[DLPNO-CCSD(T)/CBS//B3LYP-D4 plus ωB97M-V/SMD solvation with no outer waters] the aqueous equilibrium [Zn(H2O)6]²⁺ + SO4²⁻ ⇌ [Zn(SO4)(H2O)5] + H2O, ligand, in any protonation state: sulfate (remark: the same calculation in ωB97M-V/SMD missed its lab check; the method's mean absolute error on like measurements is 9.5 log units): decadic logarithm of the complexation constant at 25 °C = 10.3
[ωB97M-V/SMD//B3LYP-D4 with no outer waters] reaction [TiF4(H2O)2]⁻ + F⁻ ⇌ [TiF5(H2O)]²⁻ + H2O in aqueous solution (remark: this method missed its lab check; the method's mean absolute error on like measurements is 8.1 log units): decadic logarithm of the complexation constant at 25 °C = 9.2, ΔG°_rxn(25 °C) = -52.5 kJ mol⁻¹
[DLPNO-CCSD(T)/CBS//B3LYP-D4 plus ωB97M-V/SMD solvation with no outer waters] reaction [AlF4(H2O)2]⁻ + F⁻ ⇌ [AlF5(H2O)]²⁻ + H2O in aqueous solution (remark: the same calculation in ωB97M-V/SMD missed its lab check; the method's mean absolute error on like measurements is 9.5 log units): decadic logarithm of the complexation constant at 25 °C = 11.0
[LC-ωPBE-D3(BJ)/SMD//B3LYP-D4 with no outer waters] aqueous complex formation ([Zn(H2O)6]^2+ + C5H8NO2^- = [Zn(C5H8NO2)(H2O)4]^+ + 2 H2O), ligand, in any protonation state: L-prolinate (remark: the same calculation in ωB97M-V/SMD missed its lab check; the method's mean absolute error on like measurements is 8.8 log units): decadic logarithm of the complexation constant at 25 °C = 14.1
[LC-ωPBE-D3(BJ)/SMD//B3LYP-D4 with no outer waters] reaction of [Fe(H2O)6]³⁺ with C3H4N2 in water to yield [Fe(C3H4N2)(H2O)5]³⁺ and H2O, ligand, in any protonation state: imidazole (remark: the same calculation in ωB97M-V/SMD missed its lab check; the method's mean absolute error on like measurements is 8.8 log units): decadic logarithm of the complexation constant at 25 °C = 7.0
[r2SCAN-D4/SMD//B3LYP-D4 with no outer waters] [Fe(H2O)6]²⁺ + C2H6O7P2²⁻ = [Fe(C2H6O7P2)(H2O)4] + 2 H2O (aqueous), ligand, in any protonation state: 1-hydroxyethane-1,1-diphosphonate (remark: the same calculation in ωB97M-V/SMD missed its lab check; the method's mean absolute error on like measurements is 8.8 log units): decadic logarithm of the complexation constant at 25 °C = 14.7
[r2SCAN-D4/SMD//B3LYP-D4 with no outer waters] ligand exchange [Ti(H2O)6]³⁺ + F⁻ → [TiF(H2O)5]²⁺ + H2O in water (remark: the same calculation in ωB97M-V/SMD missed its lab check; the method's mean absolute error on like measurements is 8.8 log units): decadic logarithm of the complexation constant at 25 °C = 29.8
[ωB97M-V/C-PCM//B3LYP-D4 with no outer waters] [Pb(H2O)6]²⁺ + C6H4O2²⁻ = [Pb(C6H4O2)(H2O)2] + 4 H2O (aqueous), ligand, in any protonation state: catecholate (remark: the same calculation in ωB97M-V/SMD missed its lab check): decadic logarithm of the complexation constant at 25 °C = 42.1
[ωB97M-V/C-PCM//B3LYP-D4 with no outer waters] Cl⁻ coordination to the [HfCl3(H2O)5]⁺ cation in water, giving neutral [HfCl4(H2O)2] with loss of 3 H2O (remark: the same calculation in ωB97M-V/SMD missed its lab check): decadic logarithm of the complexation constant at 25 °C = 8.8
[PBE0-D3(BJ)/SMD//B3LYP-D4 with 12 explicit outer waters] the aqueous equilibrium [Al(H2O)6]³⁺ + C7H4O3²⁻ ⇌ [Al(C7H4O3)(H2O)4]⁺ + 2 H2O, ligand, in any protonation state: salicylate (remark: the same calculation in ωB97M-V/SMD missed its lab check; the method's mean absolute error on like measurements is 2.2 log units): decadic logarithm of the complexation constant at 25 °C = 16.6
[ωB97M-V/SMD//B3LYP-D4 with no outer waters] reaction of [Co(H2O)6]³⁺ with C2H3N3 in water to yield [Co(C2H3N3)(H2O)5]³⁺ and H2O, ligand, in any protonation state: 1,2,4-triazole (remark: this method missed its lab check; the method's mean absolute error on like measurements is 8.1 log units): decadic logarithm of the complexation constant at 25 °C = 7.4, ΔG°_rxn(25 °C) = -42.5 kJ mol⁻¹
[ωB97M-V/C-PCM//B3LYP-D4 with no outer waters] [Fe(H2O)6]²⁺ + C3H3N2⁻ = [Fe(C3H4N2)(OH)(H2O)4]⁺ + H2O (aqueous), ligand, in any protonation state: pyrazole (remark: the same calculation in ωB97M-V/SMD missed its lab check): decadic logarithm of the complexation constant at 25 °C = 16.7
[PBE0-D3(BJ)/SMD//B3LYP-D4 with 12 explicit outer waters] the aqueous equilibrium [Al(H2O)6]³⁺ + C5H8NO2⁻ ⇌ [Al(C5H9NO2)(OH)(H2O)4]²⁺ + H2O, ligand, in any protonation state: L-prolinate (remark: the same calculation in ωB97M-V/SMD missed its lab check; the method's mean absolute error on like measurements is 2.2 log units): decadic logarithm of the complexation constant at 25 °C = 7.9
[PBE0-D3(BJ)/SMD//B3LYP-D4 with 12 explicit outer waters] [Ni(H2O)6]²⁺ + C3H4N2 ⇌ [Ni(C3H4N2)(H2O)5]²⁺ + H2O in water, ligand, in any protonation state: pyrazole (remark: the same calculation in ωB97M-V/SMD missed its lab check; the method's mean absolute error on like measurements is 2.2 log units): decadic logarithm of the complexation constant at 25 °C = 5.3
[ωB97M-V/SMD//B3LYP-D4 with no outer waters] ligand substitution in water (C4H5NO4²⁻ + [Al(H2O)6]³⁺ ⇌ [Al(C4H5NO4)(H2O)3]⁺ + 3 H2O), ligand, in any protonation state: L-aspartate (remark: this method missed its lab check; the method's mean absolute error on like measurements is 8.1 log units): decadic logarithm of the complexation constant at 25 °C = 31.4, ΔG°_rxn(25 °C) = -179.2 kJ mol⁻¹
[ωB97M-V/SMD//B3LYP-D4 with 12 explicit outer waters] the aqueous equilibrium [Y(H2O)8]³⁺ + C2H3O2⁻ ⇌ [Y(C2H3O2)(H2O)6]²⁺ + 2 H2O, ligand, in any protonation state: acetate (remark: this method missed its lab check; the method's mean absolute error on like measurements is 1.8 log units): decadic logarithm of the complexation constant at 25 °C = 4.4, ΔG°_rxn(25 °C) = -25.4 kJ mol⁻¹
[ωB97M-V/SMD//B3LYP-D4 with no outer waters] the aqueous equilibrium [Au(H2O)2]⁺ + C2H3O2⁻ ⇌ [Au(C2H3O2)(H2O)] + H2O, ligand, in any protonation state: acetate (remark: this method missed its lab check; the method's mean absolute error on like measurements is 8.1 log units): decadic logarithm of the complexation constant at 25 °C = 9.6, ΔG°_rxn(25 °C) = -54.7 kJ mol⁻¹
[PBE0-D3(BJ)/SMD//B3LYP-D4 with no outer waters] aqueous complex formation ([Pb(H2O)6]^2+ + CH2N5^- = [Pb(CH2N5)(H2O)4]^+ + 2 H2O), ligand, in any protonation state: 5-aminotetrazolate (remark: the same calculation in ωB97M-V/SMD missed its lab check; the method's mean absolute error on like measurements is 8.8 log units): decadic logarithm of the complexation constant at 25 °C = 7.1
[PBE0-D3(BJ)/SMD//B3LYP-D4 with 12 explicit outer waters] ligand substitution in water (C5H7NO4²⁻ + [In(H2O)6]³⁺ ⇌ [In(C5H7NO4)(H2O)3]⁺ + 3 H2O), ligand, in any protonation state: L-glutamate (remark: the same calculation in ωB97M-V/SMD missed its lab check; the method's mean absolute error on like measurements is 2.2 log units): decadic logarithm of the complexation constant at 25 °C = 15.4
[ωB97M-V/C-PCM//B3LYP-D4 with no outer waters] reaction of [Co(NH3)4(H2O)2]³⁺ with NH3 in water to yield [Co(NH3)5(H2O)]³⁺ and H2O (remark: the same calculation in ωB97M-V/SMD missed its lab check): decadic logarithm of the complexation constant at 25 °C = 9.3
[r2SCAN-D4/SMD//B3LYP-D4 with 12 explicit outer waters] reaction [Cu(H2O)4]⁺ + C2H4NO2⁻ ⇌ [Cu(C2H4NO2)(H2O)] + 3 H2O in aqueous solution, ligand, in any protonation state: glycinate (remark: the same calculation in ωB97M-V/SMD missed its lab check; the method's mean absolute error on like measurements is 1.9 log units): decadic logarithm of the complexation constant at 25 °C = 7.0
[PBE0-D3(BJ)/SMD//B3LYP-D4 with no outer waters] the aqueous equilibrium [Cu(H2O)6]²⁺ + C4H13N3 ⇌ [Cu(C4H13N3)(H2O)2]²⁺ + 4 H2O, ligand, in any protonation state: diethylenetriamine (remark: the same calculation in ωB97M-V/SMD missed its lab check; the method's mean absolute error on like measurements is 8.8 log units): decadic logarithm of the complexation constant at 25 °C = 31.7
[ωB97M-V/SMD//B3LYP-D4 with no outer waters] aqueous equilibrium [LaF4(H2O)3]⁻ + F⁻ ⇌ [LaF5]²⁻ + 3 H2O (remark: this method missed its lab check; the method's mean absolute error on like measurements is 8.1 log units): decadic logarithm of the complexation constant at 25 °C = 11.0, ΔG°_rxn(25 °C) = -62.7 kJ mol⁻¹
[ωB97M-V/C-PCM//B3LYP-D4 with no outer waters] reaction [IrCl4(H2O)2]⁻ + Cl⁻ ⇌ [IrCl5(H2O)]²⁻ + H2O in aqueous solution (remark: the same calculation in ωB97M-V/SMD missed its lab check): decadic logarithm of the complexation constant at 25 °C = 3.6
[ωB97M-V/C-PCM//B3LYP-D4 with no outer waters] [Fe(H2O)6]³⁺(aq) + C2F3O2⁻(aq) ⇌ [Fe(C2F3O2)(H2O)5]²⁺(aq) + H2O, ligand, in any protonation state: trifluoroacetate (remark: the same calculation in ωB97M-V/SMD missed its lab check): decadic logarithm of the complexation constant at 25 °C = 13.1
[LC-ωPBE-D3(BJ)/SMD//B3LYP-D4 with no outer waters] solution equilibrium [Ru(H2O)6]^3+ + C3H6NO2^- <=> [Ru(C3H6NO2)(H2O)4]^2+ + 2 H2O with water as the solvent, ligand, in any protonation state: L-alaninate (remark: the same calculation in ωB97M-V/SMD missed its lab check; the method's mean absolute error on like measurements is 8.8 log units): decadic logarithm of the complexation constant at 25 °C = 30.7
[ωB97M-V/SMD//B3LYP-D4 with no outer waters] [In(H2O)6]³⁺(aq) + H2NSO3⁻(aq) ⇌ [In(H2NSO3)(H2O)5]²⁺(aq) + H2O, ligand, in any protonation state: sulfamate (remark: this method missed its lab check; the method's mean absolute error on like measurements is 8.1 log units): decadic logarithm of the complexation constant at 25 °C = 3.1, ΔG°_rxn(25 °C) = -17.5 kJ mol⁻¹
[ωB97M-V/SMD//B3LYP-D4 with 12 explicit outer waters] reaction of [Fe(C2H3N3)(H2O)5]³⁺ with C2H3N3 in water to yield [Fe(C2H3N3)2(H2O)4]³⁺ and H2O, ligand, in any protonation state: 1,2,4-triazole (remark: this method missed its lab check; the method's mean absolute error on like measurements is 1.8 log units): decadic logarithm of the complexation constant at 25 °C = -0.4, ΔG°_rxn(25 °C) = 2.2 kJ mol⁻¹
[r2SCAN-D4/SMD//B3LYP-D4 with 12 explicit outer waters] reaction [Cu(C6H4O2)(H2O)2] + C6H4O2²⁻ ⇌ [Cu(C6H4O2)2]²⁻ + 2 H2O in aqueous solution, ligand, in any protonation state: catecholate (remark: the same calculation in ωB97M-V/SMD missed its lab check; the method's mean absolute error on like measurements is 1.9 log units; a ligand is largely a radical, so the oxidation state is only formal): decadic logarithm of the complexation constant at 25 °C = 14.0
[PBE0-D3(BJ)/SMD//B3LYP-D4 with 12 explicit outer waters] reaction [CrCl5(H2O)]²⁻ + Cl⁻ ⇌ [CrCl6]³⁻ + H2O in aqueous solution (remark: the same calculation in ωB97M-V/SMD missed its lab check; the method's mean absolute error on like measurements is 2.2 log units): decadic logarithm of the complexation constant at 25 °C = -6.5
[PBE0-D3(BJ)/SMD//B3LYP-D4 with no outer waters] Cl⁻ binding to [TiCl3(H2O)3]⁺ in water (giving [TiCl4(H2O)2] + H2O) (remark: the same calculation in ωB97M-V/SMD missed its lab check; the method's mean absolute error on like measurements is 8.8 log units): decadic logarithm of the complexation constant at 25 °C = 11.9
[ωB97M-V/SMD//B3LYP-D4 with no outer waters] aqueous complex formation ([Ni(H2O)6]^2+ + C6H5O3^- = [Ni(C6H5O3)(H2O)4]^+ + 2 H2O), ligand, in any protonation state: maltolate (remark: this method missed its lab check; the method's mean absolute error on like measurements is 8.1 log units): decadic logarithm of the complexation constant at 25 °C = 16.0, ΔG°_rxn(25 °C) = -91.1 kJ mol⁻¹